We ran r²SCAN+rVV10 on the reaction O-H* + GeCl4 + H2O → O-GeCl3* + HCl + H2O (first ligand exchange) on α-cristobalite SiO<sub>2</sub>(101) with a single-silanol density of 4.9 nm⁻² (calculated in a cell of 1.63 square nanometers) and found that its length of the new germanium–oxygen bond in the reaction product is 1.74 angstrom.